## As1 Mn2 Sb1(11-20) [P-6m2], 5.6-Å-thick slab
DFT (PBEsol) results
net spin moment: 1.55 μB per atom

## C1 Ge6 Si3 [I-4m2], N substitutional on C, 1-in-5 replacement
DFT (PBEsol) results
near-Fermi-level density of states (DOS, window half-width ≈ 0.4 eV): 0.124 states/eV per atom